Calculated properties

monoclinic iron(III) oxychloride in P2/c, no. 13, uniaxially strained by -1.5% along [100], zero transverse strain; rVV10 (remark: doubtful: the gap is so narrow that the bands may be crossed or inverted); computed bandgap: 0.13 eV; vs experiment: unstrained FeOCl (Pmmn): band gap 1.9 eV